{"formula": "W2Se3Te", "case": "sheet, +0.8% biaxial strain in its plane", "xc": "DFT-HSE06", "remark": "doubtful", "electron affinity χ [eV]": 3.35}
{"formula": "MoS2", "case": "atomically thin sheet, lattice parameters set to MoSe2 values", "xc": "DFT-PBE", "electron affinity χ [eV]": 4.90}
{"formula": "Ge4SSeTe2", "case": "atomically thin sheet", "xc": "HSE06@PBE", "electron affinity χ [eV]": 3.52}
{"formula": "GeSb2Se4", "case": "atomically thin sheet", "xc": "DFT-PBEsol", "remark": "doubtful", "electron affinity χ [eV]": 5.75}